First-principles data

## Pt5FeP (space group P4/mmm)
DFT (r2SCAN) results
mean Bader basin volume (Fe): 9.7 Å³
mean Bader basin volume (Pt): 16.8 Å³
mean Bader basin volume (P): 10.8 Å³

## RbSbS2 (space group P-1)
r2SCAN+rVV10 results
energy above hull: 0.0 meV/atom
cohesive energy: 3.32 eV/atom
density: 3.85 g/cm³
formation energy with spin-orbit coupling: -0.868 eV/atom

## ZnMoZr2 (space group P4/mmm)
DFT (r2SCAN) results
wavelength (dip in reflectance): 500 nm
reflectance (dip in reflectance): 47 %

## SnRhHo (space group P-62m)
DFT (r2SCAN) results
states at the Fermi level: 0.54 per eV per atom

## TiSc2CaO6 (space group R3)
DFT (r2SCAN) results
computed least direct gap: 3.95 eV

## In2Mg15Ba2 (space group R-3m)
DFT (r2SCAN) results
electrons per atom (filled shells, Ba 5p): 6.0
band centre from the Fermi level (filled shells, Ba 5p): -13.78 eV
electrons per atom (filled shells, In 5s): 1.6
band centre from the Fermi level (filled shells, In 5s): -5.34 eV
electrons per atom (filled shells, In 5p): 3.4
band centre from the Fermi level (filled shells, In 5p): -2.33 eV

## Ca2LiKCl6 (space group R3)
r2SCAN+rVV10 results
volume: 26.4 Å³/atom

## Pt3RhBa2As4 (space group P-4m2)
DFT (r2SCAN) results
reflectance (450 nm): 33 %
reflectance (550 nm): 39 %
reflectance (633 nm): 51 %
reflectance (650 nm): 53 %

## Zr8Pt3Ag (space group P4/mmm)
DFT (r2SCAN) results
volume: 20.3 Å³/atom

## HfLa3Rb3S8 (space group R-3m)
hybrid DFT (HSE06) results
computed band gap: 3.01 eV

## C13H18BrNO (space group P2_1)
r2SCAN+rVV10 results
formation energy: -0.13 eV/atom

## LaF3 (space group P6_3cm)
DFT (r2SCAN) results
hole mass (in the ab plane): 9.3 m_e
hole mass (along c): 1.0 m_e